With LAK on r2SCAN geometries, we obtain for the nearest metal to an H on metal at an O vacancy holding one H (charge -1; with two electrons trapped on metals) in amorphous InGaZnO4 (remark: such values missed their lab check; a learned potential made the glass; some sites may ionize in a larger cell; some sites include a lasting rearrangement of the glass; most sites are probably less stable than at charge +1) a mean absolute ⁶⁷Zn NQCC (C_Q) across 24 sites where that atom is Zn of 19.7 MHz, a ⁶⁷Zn C_Q magnitude (min of 24 Zn sites) of 7.7 MHz, an upper end of the range of ⁶⁷Zn C_Q magnitudes across 24 sites occupied by zinc of 35.4 MHz, a ⁶⁷Zn NQCC (C_Q) magnitude scatter (1σ, N = 24 Zn sites) of 6.4 MHz, an average of abs(C_Q) for zinc-67 over the 16 sites where it is bound to 3 O and 1 H of 20.0 MHz and an average of abs(C_Q) for zinc-67 over the 7 sites where it is bound to 4 O and 1 H of 18.5 MHz.
Calculations on solid Co(phen)(acac)2 (molecular crystal, space group Pbcn, 4 formula units per primitive cell) with rev-vdW-DF2 (remark: this method missed its lab check on differences between like compounds; this functional's sublimation energies depend on the pseudopotentials) yield an E_sub (no ZPE or thermal corrections) of 173.5 kJ mol⁻¹, a subl. enthalpy (298 K, ΔE_static − 2RT approximation) of 168.6 kJ mol⁻¹, an energy required to separate the crystal into isolated molecules frozen at their crystal geometry of 197.4 kJ mol⁻¹ and a monomer relaxation energy E(optimized) − E(crystal geometry) of -23.9 kJ mol⁻¹.
With r2SCAN+rVV10, we obtain for the reaction O-Ni(iPr-amd)* + N2H4 → O-Ni(NHNH2)* + HiPr-amd (co-reactant's ligand exchange; following O-H* + Ni(iPr-amd)2 → O-Ni(iPr-amd)* + HiPr-amd; the grafted Ni is bonded to one O and one OH of the surface; iPr-amd = N,N'-diisopropylacetamidinato) on α-cristobalite SiO2(101) with 4.9 single silanols per nm² (1.63 nm² cell) (remark: the reference surface isn't in its lowest form; the reference surface relaxed to a lower form; the surface rearranged as it relaxed) a net charge of the reacting Ni atom from Bader analysis of the transition state of 0.94 e and a net charge of the reacting H atom from Bader analysis of the transition state of 0.52 e.
With PBEsol, we obtain for randomly distributed Zr_Cu substitutional defects in copper (space group Fm-3m, no. 225) (12.0 for every 100 atomic sites of the perfect crystal) a root-mean-square displacement of atoms from their ideal lattice positions of 0.25 angstrom and a max. principal strain vs. ideal crystal of equal volume, any cell, ±2 % points of 1.9 %.
With PBEsol on r2SCAN geometries, we obtain for Mn_Al in Mo3Al intermetallic (space group Pm-3n, no. 223) (remark: not checked against measurements) a solution energy of Mn relative to bulk Mn and bulk Al of 1.46 eV.
Calculations on an In atom (bonded to 5 O; 3.78 Å from the defect) at an O vacancy with one H 3.1 Å away (charge -1; as H on metal; the missing O was bonded to 1 Ga and 2 Zn; the metals nearest to the vacant site are Zn at 1.6 Å, Ga at 1.6 Å, Zn at 2.2 Å, Zn at 2.6 Å and In at 3.3 Å) in a-In–Ga–Zn–O with cation ratio In:Ga:Zn = 2:1:1 with r²SCAN (remark: such values missed their lab check, which had only other elements; a learned potential made the glass; the structure isn't a minimum in HSE06; it may ionize in a larger cell; metals trap two of the electrons, and in HSE06 such forms are almost never as stable as charge +1) yield a ¹¹⁵In quadrupolar coupling constant C_Q of 236 MHz and a quadrupole asymmetry parameter η of 0.67.
Calculations on the reaction Ni(iPr-amd)2(g) + AlI3(g) → NiAl(s) + HiPr-amd(g) + CH3CHCH2(g) + 2/3 CH3CCH(g) + CH3CN(g) + HCN(g) + 5/3 H2(g) + 3/2 I2(g) (HiPr-amd: N,N'-diisopropylacetamidine, iPr-amd: N,N'-diisopropylacetamidinate) with r2SCAN+rVV10//rev-vdW-DF2 (remark: this method missed its lab check, putting depositions too far uphill) yield a ΔEel for the reaction of 6.53 eV, a reaction Gibbs energy at 200 °C with all gaseous species at partial pressures of 1 bar of 1.47 eV, a reaction Gibbs energy at 300 °C with all gaseous species at partial pressures of 1 bar of 0.56 eV and a reaction Gibbs energy at 400 °C with all gaseous species at partial pressures of 1 bar of -0.35 eV.
With HSE06+D3(BJ), we obtain for a near-interface hydrogen interstitial in a-HfO2/ML-WSe2 (depth of 4.0 Å in amorphous HfO2 from interface 1, 1 O neighbor(s) in charge state +1, 2 Hf neighbor(s) in charge state -1) (remark: one site in one model) a net spin magnetic moment in charge state +1 of 0.00 μ_B, a d_min of the H atom (bond to O, q = +1) of 0.991 angstrom and an atomic charge of H in the intrinsic atomic orbital basis, charge state +1 of 0.36 e.